Simulation summary

| Compound | System | Theory | Remark | Result |
|---|---|---|---|---|
| wurtzite Al0.67Sc0.33N with Mg on 4.17% of the cation sites and O on 4.17% of the anion sites | stress-free, one quasi-random Al30Sc16Mg2N46O2 cell, lowest unconstrained path found for polarization reversal in 48 formula units | r2SCAN meta-GGA | not checked against measurements | switching barrier 69.1 meV per formula unit |
| polar orthorhombic (Pca21) HfO2 with Al on 6.25% of the cation sites and compensating vacancies on 1.56% of the O sites | (111) film at +1% biaxial strain, one quasi-random Hf30Al2O63 cell, uniform polarization reversal with oxygen crossing the cation planes, through Pbcm | HSE06 on r²SCAN+rVV10 geometries | not checked against measurements | switching barrier 193.0 meV per formula unit |
| Sc/Nb co-substituted Pca2₁ ZrO2 (Sc on 12.5% of cation sites, Nb on 12.5% of cation sites) | zero external stress, single Zr24Sc4Nb4O64 SQS cell, lowest-lying free (unconstrained) switching path found, 32-f.u. cell | HSE06 on r²SCAN+rVV10 geometries | not checked against measurements | switching barrier 30.1 meV per formula unit |
| wurtzite GaN with Y on 8.33% of the cation sites | (0001) film at +2% biaxial strain, one quasi-random Ga44Y4N48 cell, uniform polarization reversal through the layered hexagonal structure | DFT (PBEsol) | not checked against measurements | switching barrier 393.3 meV per formula unit; energy of the reversed state relative to the start, with the dopants left in place 0.3 meV per formula unit |
| GaN (wurtzite), Sc content 41.7% of cation sites | (0001) epitaxial film, +2% biaxial strain, alloy modeled by one Ga28Sc20N48 SQS, polarization reversal of 48 formula units along the lowest path found without constraints | r2SCAN meta-GGA | not checked against measurements | switching barrier 58.9 meV per formula unit |
| Al0.83Sc0.17N (wurtzite), Gd content 2.08% of cation sites | zero external stress, single Al39Sc8GdN48 SQS cell, lowest-lying free (unconstrained) switching path found, 48-f.u. cell | HSE06 on r²SCAN+rVV10 geometries | not checked against measurements | switching barrier 73.1 meV per formula unit |
| HfO2:Si (Pca2₁, Si on 6.25% of cation sites) | (001) thin film, in-plane biaxial strain -3%, one Hf30Si2O64 quasirandom supercell, homogeneous ferroelectric switching along the Pbcm path in which O²⁻ penetrates the cation planes | r2SCAN meta-GGA | not checked against measurements | switching barrier 156.9 meV per formula unit; energy of the reversed state relative to the start, with the dopants left in place 0.3 meV per formula unit; spontaneous polarization (half the charge switched along c) 73.7 μC/cm² |
| Y/Nb co-substituted Pca2₁ ZrO2 (Y on 6.25% of cation sites, Nb on 6.25% of cation sites) | (001) thin film, in-plane biaxial strain -2%, one Zr28Y2Nb2O64 quasirandom supercell, homogeneous ferroelectric switching along the Pbcm path in which O²⁻ penetrates the cation planes | DFT (PBEsol) | not checked against measurements | switching barrier 115.5 meV per formula unit; energy of the reversed state relative to the start, with the dopants left in place 0.2 meV per formula unit; spontaneous polarization (half the charge switched along c) 64.9 μC/cm² |